## bare Mo(110) relative to amorphous HfO<sub>2</sub> carrying F at 6.7 nm⁻², initial uptake of MoO2Cl2 with no inhibitor, p<sub>precursor</sub> = 10 Pa
transition-state theory on rev-vdW-DF2//r²SCAN+rVV10 (no better than guessing on published processes) results
remark: this method missed its lab check on sticking probabilities; first steps on ideal surfaces, not a film's selectivity; one patch of a glass that a learned potential made; the limits are for a further step that takes 1 s or no time; the slab has a lower form; this approach missed its lab check on selectivity; uptake on Mo(110) may be too high
lower limit of log10 of the uptake rate on Mo(110) over that on fluorinated HfO2 (250 °C): 0.9
lower limit of log10 of the uptake rate on Mo(110) over that on fluorinated HfO2 (400 °C): 1.8
lower limit of log10 of the uptake rate on Mo(110) over that on fluorinated HfO2 (550 °C): 2.3
upper limit of log10 of the uptake rate on Mo(110) over that on fluorinated HfO2 (250 °C): 3.4
upper limit of log10 of the uptake rate on Mo(110) over that on fluorinated HfO2 (400 °C): 6.5
upper limit of log10 of the uptake rate on Mo(110) over that on fluorinated HfO2 (550 °C): 8.4